Calculated properties

| Compound | Symmetry | Method | Result |
|---|---|---|---|
| SrHAsO4 | P2/c | r²SCAN | average Bader volume per Sr atom 17.4 Å3; average Bader volume per H atom 1.1 Å3; average Bader volume per As atom 7.3 Å3; average Bader volume per O atom 15.4 Å3 |
| monoclinic FrRbCu2Te2 | Cm, monoclinic | r2SCAN+rVV10 | average Bader volume per Fr atom 42.2 Å3; average Bader volume per Rb atom 31.4 Å3; average Bader volume per Cu atom 18.1 Å3; average Bader volume per Te atom 46.2 Å3 |
| CsC2N5 | C2/c | r²SCAN | average Bader volume per Cs atom 37.5 Å3; average Bader volume per C atom 9.0 Å3; average Bader volume per N atom 16.6 Å3 |
| orthorhombic La8In3Sn | Pmmn, orthorhombic | r²SCAN | average Bader volume per La atom 28.7 Å3; average Bader volume per In atom 41.3 Å3; average Bader volume per Sn atom 43.2 Å3 |
| trigonal SrYb(OH)2Br2 | P3m1, trigonal | r²SCAN | average Bader volume per Sr atom 18.0 Å3; average Bader volume per Yb atom 16.9 Å3; average Bader volume per O atom 18.0 Å3; average Bader volume per H atom 2.6 Å3; average Bader volume per Br atom 36.7 Å3 |
| monoclinic NiZr4(PO4)6 | Pc, monoclinic | r2SCAN+U | average Bader volume per Ni atom 11.1 Å3; average Bader volume per Zr atom 10.2 Å3; average Bader volume per P atom 2.8 Å3; average Bader volume per O atom 17.0 Å3 |
| Ag3ScF7 | Cm | r²SCAN | average Bader volume per Ag atom 18.2 Å3; average Bader volume per Sc atom 8.2 Å3; average Bader volume per F atom 13.1 Å3 |
| hexagonal HfPdIn | P-62c, hexagonal | r²SCAN | average Bader volume per Hf atom 15.2 Å3; average Bader volume per Pd atom 21.9 Å3; average Bader volume per In atom 20.0 Å3 |
| Mn2Pd7Au3 | Fmmm | r²SCAN | average Bader volume per Mn atom 10.9 Å3; average Bader volume per Pd atom 15.8 Å3; average Bader volume per Au atom 18.1 Å3 |
| monoclinic C16H12N2 | P21/c, monoclinic | r2SCAN+rVV10 | average Bader volume per C atom 10.2 Å3; average Bader volume per H atom 6.7 Å3; average Bader volume per N atom 22.1 Å3 |
| tetragonal SrPtN | P42/mmc, tetragonal | r²SCAN | average Bader volume per Sr atom 17.4 Å3; average Bader volume per Pt atom 26.2 Å3; average Bader volume per N atom 12.8 Å3 |
| monoclinic CH6MnN10 | P21/c, monoclinic | r2SCAN+rVV10 | average Bader volume per Mn atom 9.6 Å3; average Bader volume per C atom 10.0 Å3; average Bader volume per N atom 14.1 Å3; average Bader volume per H atom 4.5 Å3 |
| monoclinic Li4VI6F | Cm, monoclinic | r2SCAN+U+rVV10 | average Bader volume per Li atom 3.9 Å3; average Bader volume per V atom 11.7 Å3; average Bader volume per I atom 48.9 Å3; average Bader volume per F atom 17.4 Å3 |
| CoAs2 | Pnnm | r²SCAN | average Bader volume per Co atom 11.0 Å3; average Bader volume per As atom 17.6 Å3 |
| berryite (Ag2Pb3Bi7Cu3S16) | - | r²SCAN | average Bader volume per Ag atom 21.1 Å3; average Bader volume per Pb atom 23.9 Å3; average Bader volume per Bi atom 22.6 Å3; average Bader volume per Cu atom 14.5 Å3; average Bader volume per S atom 26.1 Å3 |
| LiZnAsO4 | R3 | r²SCAN | average Bader volume per Li atom 3.0 Å3; average Bader volume per Zn atom 10.9 Å3; average Bader volume per As atom 7.7 Å3; average Bader volume per O atom 16.2 Å3 |
| orthorhombic CmFe2AsN | Cmcm, orthorhombic | r²SCAN | mean atomic basin volume of curium from Bader analysis 17.9 Å3; average Bader volume per Fe atom 11.6 Å3; average Bader volume per As atom 19.0 Å3; average Bader volume per N atom 12.4 Å3 |
| Sc4Se3S2 | C2/m | r²SCAN | average Bader volume per Sc atom 10.9 Å3; average Bader volume per Se atom 30.6 Å3; average Bader volume per S atom 29.2 Å3 |
| rhombohedral Rb2Zn(SeO3)2 | R-3m, rhombohedral | r²SCAN | average Bader volume per Rb atom 23.2 Å3; average Bader volume per Zn atom 9.3 Å3; average Bader volume per Se atom 13.9 Å3; average Bader volume per O atom 15.2 Å3 |
| CsRbMoO4 | P21/m | r²SCAN | average Bader volume per Cs atom 35.4 Å3; average Bader volume per Rb atom 26.0 Å3; average Bader volume per Mo atom 11.4 Å3; average Bader volume per O atom 19.4 Å3 |
| hexagonal Hf7Pt3 | P63mc, hexagonal | r²SCAN | average Bader volume per Hf atom 17.4 Å3; average Bader volume per Pt atom 29.5 Å3 |
| Ca2Cu2Ga3 | C2/m | r²SCAN | average Bader volume per Ca atom 14.8 Å3; average Bader volume per Cu atom 18.7 Å3; average Bader volume per Ga atom 22.1 Å3 |
| monoclinic Y2PtGa | P21/m, monoclinic | r²SCAN | average Bader volume per Y atom 16.4 Å3; average Bader volume per Pt atom 32.1 Å3; average Bader volume per Ga atom 26.9 Å3 |
| orthorhombic TaWS4 | Amm2, orthorhombic | r2SCAN+rVV10 | average Bader volume per Ta atom 12.1 Å3; average Bader volume per W atom 13.3 Å3; average Bader volume per S atom 22.1 Å3 |